NiAl (Pm-3m), Pt migration by the vacancy mechanism, on Al's site, paired with a vacancy of Al; PBEsol on r2SCAN geometries (remark: not checked against measurements; an upper bound; activation energies built on it missed their lab check); migration barrier (in all three dimensions) 2.30 eV; top of the highest hop in which the guest moves (above the lowest guest-vacancy pair) 1.22 eV
aqueous cleavage of the Si-B bond of SiH2(OH)-BH3⁻ (a cluster model of boron-doped silicon) by water, 3 additional explicit water molecules, pure water, direct pathway without an adduct; B3LYP-D4/C-PCM (remark: this method missed its lab check); Gibbs energy rise at 25 °C (between the two points that set ωB97M-V's barrier) 123.6 kJ/mol
gas-phase dissociative attachment (e + InCl2(OCH2CF3) → OCH2CF3 + InCl2⁻); ωB97M-V//ωB97X-D3(BJ) (remark: not checked against measurements); thermochemical threshold energy at 0 K -0.17 eV
aluminum-doped HfO2 in the polar Pca2_1 phase, Al on 6.25% of cation sites with compensating V_O on 1.56% of O sites, (111) film, εxx = εyy = +2%, single SQS cell (Hf30Al2O63); r2SCAN+rVV10; volume per cation site 33.43 Å³; mean polar displacement of the anions from their fluorite sites 0.207 Å; mean in-plane stress (positive if tensile) 3.5 GPa